cubic Sr3GeO5 (P-43m)
functional: M11-L
calculated lowest direct band-gap energy E_dir: 2.795 eV

rhombohedral ordered Mg0.25Zn0.75S0.5Se0.5 (R3m)
functional: CAM-B3LYP+SOC
calculated lowest direct band-gap energy E_dir: 5.116 eV

rhombohedral RbSnAs (R3m), same cell size and shape as KSnAs
functional: LDA
calculated lowest direct band-gap energy E_dir: 0.468 eV

rhombohedral TlGaF6 (R-3)
functional: HSE06
calculated lowest direct band-gap energy E_dir: 4.958 eV